Simulation summary

PET-MAD-S 1.6 (machine-learned potential) run on Cu2GaBSe4 (I-4) finished: Hill-averaged shear modulus G_H = 36.63 GPa, Young's modulus (Voigt–Reuss–Hill average) = 94.20 GPa, elastic stiffness coefficient c11 = 105.6 GPa, elastic stiffness coefficient c12 = 57.10 GPa, elastic stiffness coefficient c13 = 57.86 GPa, elastic stiffness coefficient c33 = 103.2 GPa
DFT (r2SCAN) run on Ca1 Ge1 Mg1 (No. 62) finished: Hill-averaged shear modulus G_H = 43.30 GPa, Young's modulus (Voigt–Reuss–Hill average) = 101.6 GPa, ν_VRH = 0.173, polycrystalline longitudinal sound velocity = 5.775 km s⁻¹, isotropic aggregate V_S = 3.631 km s⁻¹
PET-OMAD-S (machine-learned potential) run on S1 Se2 Y2 (No. 71) finished: Hill-averaged shear modulus G_H = 29.06 GPa, Young's modulus (Voigt–Reuss–Hill average) = 73.89 GPa, ν_VRH = 0.271, polycrystalline longitudinal sound velocity = 4.502 km s⁻¹, isotropic aggregate V_S = 2.522 km s⁻¹, θ_D from the mean sound velocity = 279.5 K
DFT (r2SCAN) run on Ba1 Se1 (No. 194) finished: Hill-averaged shear modulus G_H = 20.12 GPa, Young's modulus (Voigt–Reuss–Hill average) = 51.18 GPa, elastic stiffness coefficient c11 = 57.67 GPa, elastic stiffness coefficient c12 = 27.59 GPa, elastic stiffness coefficient c13 = 20.12 GPa
r2SCAN+rVV10 run on Br2 Cl2 In2 Sn1 (No. 12) finished: Hill-averaged shear modulus G_H = 5.01 GPa, Young's modulus (Voigt–Reuss–Hill average) = 13.87 GPa, ν_VRH = 0.384, polycrystalline longitudinal sound velocity = 2.474 km s⁻¹, isotropic aggregate V_S = 1.074 km s⁻¹
GFN1-xTB (tight binding) run on As1 B4 N1 P2 (No. 160) finished: Hill-averaged shear modulus G_H = 118.7 GPa, Young's modulus (Voigt–Reuss–Hill average) = 294.5 GPa, elastic stiffness coefficient c11 = 327.3 GPa, elastic stiffness coefficient c12 = 136.6 GPa, elastic stiffness coefficient c13 = 82.69 GPa, elastic stiffness coefficient c33 = 445.0 GPa
MACE-MPA-0 (machine-learned potential) run on Lu1 Mg1 O1 P1 (No. 166) finished: Hill-averaged shear modulus G_H = 55.89 GPa, Young's modulus (Voigt–Reuss–Hill average) = 141.0 GPa, elastic stiffness coefficient c11 = 165.1 GPa, elastic stiffness coefficient c12 = 76.74 GPa, elastic stiffness coefficient c13 = 59.35 GPa, elastic stiffness coefficient c33 = 165.6 GPa
DFT (PBEsol) run on Hg2 Mg2 S1 Se3 (No. 156) finished: Hill-averaged shear modulus G_H = 14.17 GPa, Young's modulus (Voigt–Reuss–Hill average) = 38.91 GPa, elastic stiffness coefficient c11 = 72.55 GPa, elastic stiffness coefficient c12 = 44.99 GPa, elastic stiffness coefficient c13 = 36.82 GPa
MACE-MPA-0 (machine-learned potential) run on B2 Fe1 Ir1 Sr1 (No. 119) finished: Hill-averaged shear modulus G_H = 50.80 GPa, Young's modulus (Voigt–Reuss–Hill average) = 127.7 GPa, elastic stiffness coefficient c11 = 204.1 GPa, elastic stiffness coefficient c12 = 25.79 GPa, elastic stiffness coefficient c13 = 45.77 GPa, elastic stiffness coefficient c33 = 148.4 GPa
MACE-MPA-0 (machine-learned potential) run on Al1 Nb1 O4 (No. 119), I4̄m2 symmetry prior to optimization finished: Hill-averaged shear modulus G_H = 56.99 GPa, Young's modulus (Voigt–Reuss–Hill average) = 152.9 GPa, elastic stiffness coefficient c11 = 294.1 GPa, elastic stiffness coefficient c12 = 134.3 GPa, elastic stiffness coefficient c13 = 121.4 GPa, elastic stiffness coefficient c33 = 170.2 GPa
PET-OMat-S (machine-learned potential) run on Cr2 Ge1 Sn3 (No. 38) finished: Hill-averaged shear modulus G_H = 54.13 GPa, Young's modulus (Voigt–Reuss–Hill average) = 141.9 GPa, ω_max(Γ) of the simulation cell = 247.8 1/cm, mixing energy relative to CrSn₂ and CrGe₂ in the I4/mmm structure = 48.35 meV atom⁻¹, ν_VRH = 0.311, polycrystalline longitudinal sound velocity = 4.863 km s⁻¹
rVV10 run on C2 Ge1 N2 S2 (No. 2) finished: Hill-averaged shear modulus G_H = 5.73 GPa, Young's modulus (Voigt–Reuss–Hill average) = 15.08 GPa, ν_VRH = 0.317
rVV10 run on Pd1 Se4 Sn1 (No. 12) finished: Hill-averaged shear modulus G_H = 17.93 GPa, Young's modulus (Voigt–Reuss–Hill average) = 47.55 GPa, ν_VRH = 0.326
DFT (PBEsol) run on Co4 Ge4 Nb1 Ta3 (No. 215) finished: Hill-averaged shear modulus G_H = 109.5 GPa, Young's modulus (Voigt–Reuss–Hill average) = 279.0 GPa, ω_max(Γ) of the simulation cell = 318.2 1/cm, mixing energy relative to NbCoGe and TaCoGe in the F4̄3m structure = -0.309 meV atom⁻¹, ν_VRH = 0.274, polycrystalline longitudinal sound velocity = 5.721 km s⁻¹
PET-MAD-S 1.6 (machine-learned potential) run on Bi1 F6 Li1 (No. 149) finished: Hill-averaged shear modulus G_H = 21.48 GPa, Young's modulus (Voigt–Reuss–Hill average) = 50.62 GPa, elastic stiffness coefficient c11 = 53.61 GPa, elastic stiffness coefficient c12 = 8.90 GPa, elastic stiffness coefficient c13 = 11.43 GPa, elastic stiffness coefficient c33 = 67.12 GPa
SevenNet-0 (machine-learned potential) run on LaY3In4O12 (Pm) finished: Hill-averaged shear modulus G_H = 50.91 GPa, Young's modulus (Voigt–Reuss–Hill average) = 136.1 GPa, ω_max(Γ) of the simulation cell = 582.7 1/cm, mixing energy relative to LaInO₃ and YInO₃ in the Pnma structure = 4.885 meV atom⁻¹, ν_VRH = 0.337, polycrystalline longitudinal sound velocity = 5.678 km s⁻¹
MACE-MPA-0 (machine-learned potential) run on Ba2 In1 O1 Sr1 (No. 123) finished: Hill-averaged shear modulus G_H = 21.17 GPa, Young's modulus (Voigt–Reuss–Hill average) = 52.64 GPa, elastic stiffness coefficient c11 = 54.20 GPa, elastic stiffness coefficient c12 = 17.78 GPa, elastic stiffness coefficient c13 = 25.99 GPa, elastic stiffness coefficient c33 = 62.63 GPa
DFT (PBEsol) run on KCdSb (P63/mmc) finished: Hill-averaged shear modulus G_H = 16.00 GPa, Young's modulus (Voigt–Reuss–Hill average) = 39.22 GPa, elastic stiffness coefficient c11 = 79.54 GPa, elastic stiffness coefficient c12 = 30.02 GPa, elastic stiffness coefficient c13 = 8.36 GPa, elastic stiffness coefficient c33 = 19.65 GPa
MACE-MPA-0 (machine-learned potential) run on W2MoC2Si (Amm2) finished: Hill-averaged shear modulus G_H = 64.55 GPa, Young's modulus (Voigt–Reuss–Hill average) = 179.7 GPa, ν_VRH = 0.392, polycrystalline longitudinal sound velocity = 5.587 km s⁻¹, isotropic aggregate V_S = 2.354 km s⁻¹, θ_D from the mean sound velocity = 343.8 K
SevenNet-l3i5+D3(BJ) (machine-learned potential) run on As2 Ga7 P5 (No. 160) finished: Hill-averaged shear modulus G_H = 35.67 GPa, Young's modulus (Voigt–Reuss–Hill average) = 92.15 GPa, elastic stiffness coefficient c11 = 129.6 GPa, elastic stiffness coefficient c12 = 51.32 GPa, elastic stiffness coefficient c13 = 40.95 GPa, elastic stiffness coefficient c33 = 138.3 GPa
MACE-MPA-0 (machine-learned potential) run on Ga2 O4 Sr1 (No. 4) finished: Hill-averaged shear modulus G_H = 34.51 GPa, Young's modulus (Voigt–Reuss–Hill average) = 86.64 GPa, ν_VRH = 0.255, polycrystalline longitudinal sound velocity = 4.811 km s⁻¹, isotropic aggregate V_S = 2.759 km s⁻¹, θ_D from the mean sound velocity = 368.1 K
SG4 run on In2BSb3 (P3m1) finished: Hill-averaged shear modulus G_H = 18.81 GPa, Young's modulus (Voigt–Reuss–Hill average) = 50.26 GPa, elastic stiffness coefficient c11 = 68.10 GPa, elastic stiffness coefficient c12 = 39.38 GPa, elastic stiffness coefficient c13 = 35.39 GPa, elastic stiffness coefficient c33 = 112.8 GPa
revPBE0+SOC run on Al2 As2 Ga2 P1 Sb1 (No. 42) finished: Hill-averaged shear modulus G_H = 43.84 GPa, Young's modulus (Voigt–Reuss–Hill average) = 108.8 GPa, ω_max(Γ) of the simulation cell = 410.3 1/cm, mixing energy relative to Ga₂Al₂PAs₃ and Ga₂Al₂PSb₃ in the Fmm2 structure = 11.04 meV atom⁻¹, ν_VRH = 0.241, H_V (empirical estimate) = 6.619 GPa
PET-OMAD-S (machine-learned potential) run on B1 Cu2 In1 Se4 (No. 82) finished: Hill-averaged shear modulus G_H = 30.05 GPa, Young's modulus (Voigt–Reuss–Hill average) = 79.40 GPa, ω_max(Γ) of the simulation cell = 519.0 1/cm, mixing energy relative to CuInSe₂ and CuBSe₂ in the I4̄2d structure = 27.16 meV atom⁻¹, ν_VRH = 0.321, polycrystalline longitudinal sound velocity = 4.413 km s⁻¹